r²SCAN+rVV10 gives the reaction Mo(MeCp)(CO)2(NO) → Mo(MeCp)(CO)2* + NO* (Mo(MeCp)(CO)2(NO) = dicarbonyl(methylcyclopentadienyl)(nitrosyl)molybdenum) on Ru (0001), bare (in-plane cell area 1.01 nm²) (remark: not checked against measurements) a reaction energy with the products still adsorbed, referenced to the separated reactants of -4.62 eV.

RPBE//r²SCAN+rVV10 gives the etch step *MoOF3 + *F → MoOF4(g) (the Mo is an adatom, and takes F from the terrace) on Mo(110) with 0.9×10¹⁴ F/cm² on its terrace (1.12 nm² slab cell) (remark: not checked against measurements) a ΔEr to the lowest-energy adsorbed product found of 0.48 eV.